Computed values

Formula  Space group  System  Theory  Remark  Result
CoTi  -  film with its surfaces parallel to the (110) planes, approx. thickness 8 Å, Pt instead of the outermost Ti  revPBE  -  density of states within about 0.2 eV of the Fermi energy 1.100 states/eV per atom; DOS spin polarization near E_F -51.66 %; maximum spin magnetic moment on a single atom 1.631 Bohr magnetons
orthorhombic Si2CN4 (100)  Aea2, no. 41  film 5.5 angstroms in thickness  GGA-PBE  -  electron affinity (EA) 2.87 eV
Na2ZnTaO4  P-6m2  -  TPSS  doubtful  density of states within about 0.4 eV of the Fermi energy 0.119 states/eV per atom
TlYS2  R-3m  (11-20) surface, 4.0 Å film  GGA-PBEsol  -  calculated band gap 2.43 eV